## KCdInCl₆ in P312, No. 149, fixed RbCdInCl₆ cell
HSE06 results
calculated band gap: 5.0 eV

## Sc₄Ag₂MgAl in R3̄m, No. 166, [112̄0] axis strained uniaxially by +1.5%
r2SCAN results
calculated band gap: 0.0 eV